## AlRh₄Sc₃ (space group #166)
r²SCAN results
net magnetization: 0.00 μ_B/atom